Simulation summary

DFT-r2SCAN predicts that monoclinic Ga$_{4}$GeSe$_{8}$ (C2/m) (remark: doubtful: it includes the strain energy of another functional's geometry) has a ΔH$_{f}$ of -0.44 eV per atom.